{"compound": "2D NbOCl2 (monolayer, NbOI2 prototype)", "system": "at +2% strain along the metal-oxygen chain axis with the other axis held, relaxed from a polar start", "method": "r2SCAN+rVV10", "remark": "not checked against measurements", "lattice constant along the metal-oxygen chain axis [Å]": 3.943, "lattice constant along the halogen-bridged axis [Å]": 6.680, "thickness between its outer atomic planes [Å]": 3.89, "metal dimerization (long minus short metal-metal distance across the halogen bridges) [Å]": 0.822, "in-plane 2D polarization [pC/m]": 201, "effective charge of a metal atom over its polar displacement [e]": 9.1}
{"compound": "2D NbOBr2 (monolayer, NbOI2 prototype)", "system": "at -4% biaxial strain, relaxed from a polar start", "method": "r2SCAN+rVV10", "remark": "not checked against measurements; it has no polar well", "lattice constant along the metal-oxygen chain axis [Å]": 3.714, "lattice constant along the halogen-bridged axis [Å]": 6.719, "thickness between its outer atomic planes [Å]": 4.25, "metal dimerization (long minus short metal-metal distance across the halogen bridges) [Å]": 0.870, "2D stress along the metal-oxygen chain axis (positive if tensile) [N/m]": -7.35, "2D stress along the halogen-bridged axis (positive if tensile) [N/m]": -3.23}
{"compound": "ML NbOI2 (NbOI2 structure)", "system": "at -2% biaxial strain, relaxed from a polar start", "method": "DFT (r2SCAN)", "remark": "not checked against measurements; it has no polar well", "lattice constant along the metal-oxygen chain axis [Å]": 3.837, "lattice constant along the halogen-bridged axis [Å]": 7.399, "thickness between its outer atomic planes [Å]": 4.63, "metal dimerization (long minus short metal-metal distance across the halogen bridges) [Å]": 1.247, "2D stress along the metal-oxygen chain axis (positive if tensile) [N/m]": -2.44, "2D stress along the halogen-bridged axis (positive if tensile) [N/m]": -1.63}